First-principles data

rock-salt KCl, neutral V_Cl center, 32-atom cell | r2SCAN meta-GGA | mean outward shift of the defect site's first shell of neighbours 0.017 Å | largest shift of a host atom 0.017 Å
MgFeRh4Al2 in P4/mmm, neutral Fe vacancy, 32-atom cell | DFT (PBEsol) | mean outward shift of the defect site's first shell of neighbours -0.002 Å | largest shift of a host atom 0.037 Å
Y4CNS2 in P-3m1, neutral S-on-C antisite, 32-atom cell | r2SCAN meta-GGA | mean outward shift of the defect site's first shell of neighbours 0.138 Å | largest shift of a host atom 0.138 Å
GeSi3 in P31m, neutral Ge vacancy (site 1 of 2), 72-atom cell | r2SCAN meta-GGA | mean outward shift of the defect site's first shell of neighbours -0.113 Å | largest shift of a host atom 0.147 Å
tetragonal Sc₂FeAl₄Si₂ in I4/mmm, #139, neutral V_Sc center, 36-atom cell | r2SCAN meta-GGA | mean outward shift of the defect site's first shell of neighbours -0.035 Å | largest shift of a host atom 0.097 Å
Ti5MoC4Si2 in P3m1, neutral Ti-on-Mo antisite, 48-atom cell | r2SCAN meta-GGA | mean outward shift of the defect site's first shell of neighbours -0.010 Å | largest shift of a host atom 0.033 Å
trigonal TiMn₂O₆ in P3̄1m, #162, neutral V_Mn center, 27-atom cell | r2SCAN meta-GGA (remark: not the ground state) | mean outward shift of the defect site's first shell of neighbours 0.131 Å | largest shift of a host atom 0.133 Å
monoclinic Y₆Te₃Se₂ in C2/m, #12, neutral V_Y center (next to 3 Se and 3 Te), 33-atom cell | r2SCAN meta-GGA | mean outward shift of the defect site's first shell of neighbours -0.018 Å | largest shift of a host atom 0.077 Å
monoclinic BaRuCoO₅ in C2/c, #15, neutral V_Ba center, 32-atom cell | r2SCAN meta-GGA (remark: doubtful) | mean outward shift of the defect site's first shell of neighbours 0.017 Å | largest shift of a host atom 0.176 Å
ZrTaMo2S8 in P-6m2, neutral Mo-on-S antisite (site 2 of 4), 36-atom cell | r2SCAN+rVV10 | mean outward shift of the defect site's first shell of neighbours -0.205 Å | largest shift of a host atom 0.396 Å
trigonal Cu₂HfAs₂ in P3̄m1, #164, neutral Cu_Hf center, 30-atom cell | r2SCAN meta-GGA | mean outward shift of the defect site's first shell of neighbours -0.078 Å | largest shift of a host atom 0.078 Å
tetragonal W₂GaSi₃ in P4mm, #99, neutral V_Ga center, 24-atom cell | r2SCAN meta-GGA | mean outward shift of the defect site's first shell of neighbours -0.017 Å | largest shift of a host atom 0.104 Å
Hf2GaN in R3m, neutral Ga-on-Hf antisite (site 1 of 2), 28-atom cell | r2SCAN meta-GGA | mean outward shift of the defect site's first shell of neighbours 0.071 Å | largest shift of a host atom 0.428 Å
rhombohedral Li₂CaAg₂As₂ in R3̄m, #166, neutral V_Ag center, 28-atom cell | r2SCAN meta-GGA | mean outward shift of the defect site's first shell of neighbours -0.203 Å | largest shift of a host atom 0.366 Å
NbVO5 in C2, neutral O vacancy (site 1 of 6), 28-atom cell | DFT (PBEsol) | mean outward shift of the defect site's first shell of neighbours -0.220 Å | largest shift of a host atom 0.293 Å
tetragonal MgY₂In₉ in P4/mmm, #123, neutral V_Y center, 24-atom cell | r2SCAN meta-GGA | mean outward shift of the defect site's first shell of neighbours -0.071 Å | largest shift of a host atom 0.108 Å